First-principles data

- BaLaScHfO6 in R3: DFT (PBEsol) energy of formation -3.39 eV per atom
- BaSrZrS4 in P21/m: r2SCAN meta-GGA hole mass (harmonic mean over directions) 1.414 m_e
- Cu3Ir4Ge2 in P-3m1: MS0 density of states within about 0.2 eV of the Fermi level 0.517 states/eV per atom
- In6PSb5 in C222: HSE06 hybrid DFT calculated band gap 0.31 eV
- CaAg in Cmcm: r2SCAN meta-GGA density of states within about 0.2 eV of the Fermi level 0.558 states/eV per atom, mean Fermi velocity 5.508 10⁵ m/s, Drude plasma energy (mean over directions) 5.056 eV, resistivity times mean free path, ρλ (mean over directions) 13.45 10⁻¹⁶ Ω m²
- Cd2ZnO3 in Cc, at 10 GPa: DFT (PBEsol) (remark: without LO-TO splitting) top optical phonon 482 cm⁻¹
- W2Co3Cu in R-3m: AM05 density of states within about 0.2 eV of the Fermi level 1.350 states/eV per atom, spin polarisation near the Fermi level -10.60 %, largest spin moment on one atom 0.350 μB
- MgYCo4 in F-43m: BEEF-vdW volume 14.6 Å³ per atom